gaseous Te(NMe2)2, name: bis(dimethylamido)tellurium | ωB97M-V//ωB97X-D3(BJ) | cation relaxation energy (E_relaxed − E_neutral geometry) -0.81 eV
gaseous Ga(O2CH)3, name: tris(formato)gallium | ωB97M-V//ωB97X-D3(BJ) | cation energy change on optimisation from the neutral molecule's geometry (cation isomerises) -1.28 eV
gaseous GaF(OH)2, name: fluorodihydroxogallium | ωB97M-V//ωB97X-D3(BJ) | cation relaxation energy (E_relaxed − E_neutral geometry) -0.75 eV | ΔE_relax (anion, neutral geometry → anion geometry) -0.88 eV
gaseous LaBr2, name: lanthanum dibromide | ωB97M-V//ωB97X-D3(BJ) | cation relaxation energy (E_relaxed − E_neutral geometry) -0.07 eV | ΔE_relax (anion, neutral geometry → anion geometry) -0.14 eV
gaseous RhCl2, name: rhodium dichloride | ωB97M-V//ωB97X-D3(BJ) (remark: a ground state's spin is unsure) | cation relaxation energy (E_relaxed − E_neutral geometry) -0.07 eV
gaseous GeFBr2, name: dibromofluorogermyl radical | ωB97M-V//ωB97X-D3(BJ) | cation relaxation energy (E_relaxed − E_neutral geometry) -1.11 eV | ΔE_relax (anion, neutral geometry → anion geometry) -0.84 eV
gaseous SF2Br, name: bromodifluorosulfur | ωB97M-V//ωB97X-D3(BJ) | cation relaxation energy (E_relaxed − E_neutral geometry) -2.54 eV | ΔE_relax (anion, neutral geometry → anion geometry) -1.03 eV
gaseous ZnH(vinyl), name: hydrido(vinyl)zinc | ωB97M-V//ωB97X-D3(BJ) | cation relaxation energy (E_relaxed − E_neutral geometry) -0.73 eV
gaseous AlH3, name: aluminium trihydride | ωB97M-V//ωB97X-D3(BJ) | cation relaxation energy (E_relaxed − E_neutral geometry) -0.88 eV | ΔE_relax (anion, neutral geometry → anion geometry) -0.10 eV
gaseous Cu(NMe2), name: (dimethylamido)copper | ωB97M-V//ωB97X-D3(BJ) (remark: a structure keeps a stray imaginary mode) | cation relaxation energy (E_relaxed − E_neutral geometry) -0.27 eV
gaseous Pd(OAc), name: (acetato)palladium | ωB97M-V//ωB97X-D3(BJ) (remark: spin-contaminated; lacks the spin-orbit correction) | cation relaxation energy (E_relaxed − E_neutral geometry) -0.51 eV
gaseous AlCpCl2, name: dichloro(cyclopentadienyl)aluminium | ωB97M-V//ωB97X-D3(BJ) | cation relaxation energy (E_relaxed − E_neutral geometry) -0.49 eV
gaseous SiH3(OEt), name: ethoxysilane | ωB97M-V//ωB97X-D3(BJ) | cation relaxation energy (E_relaxed − E_neutral geometry) -0.49 eV
gaseous Si(tBu)Cl3, name: (tert-butyl)trichlorosilane | ωB97M-V//ωB97X-D3(BJ) | cation relaxation energy (E_relaxed − E_neutral geometry) -0.89 eV
gaseous IrF2, name: iridium difluoride | ωB97M-V//ωB97X-D3(BJ) | cation relaxation energy (E_relaxed − E_neutral geometry) -0.07 eV | ΔE_relax (anion, neutral geometry → anion geometry) -0.04 eV
gaseous MoH, name: molybdenum monohydride | ωB97M-V//ωB97X-D3(BJ) | cation relaxation energy (E_relaxed − E_neutral geometry) -0.02 eV